Ir2SnSb (Pmc21) / DFT (r2SCAN) / 5d-projected local density of states at the Fermi level per eV per iridium atom: 0.25 / 5s-projected local density of states at the Fermi level per eV per tin atom: 0.028 / 5p-projected local density of states at the Fermi level per eV per tin atom: 0.12 / 5s-projected local density of states at the Fermi level per eV per antimony atom: 0.035 / 5p-projected local density of states at the Fermi level per eV per antimony atom: 0.17
Y3MgAlS7 (P63) / r²SCAN shifted to the HSE06 gap / long-wavelength index of refraction: 2.43 / electronic part of the relative permittivity (ε_el): 5.89 / 589 nm refractive index: 2.54 / static electronic birefringence: 0.001 / birefringence value (Δn) at λ = 589 nm: 0.003 / reciprocal dispersive power: 17
Sr2RhCu3Sb4 (P-4m2) / DFT (r2SCAN) / color coordinate L*: 71 / CIELAB a* (+ red, − green): 7 / b* value: 1 / CIELAB chroma C*: 7
CeUSbN2 (I4mm) / DFT (r2SCAN) / magnetization M: 0.0 μB/atom